First-principles data

Q: What does DFT-r2SCAN give for tetragonal MgNi4Ge6 in I-42m?
A: The atomic volume is 15.2 A^3/atom.

Task: estimate the r2SCAN+rVV10 result for monoclinic RaYBr5 in C2/c.
Answer: atomic volume 30.7 A^3/atom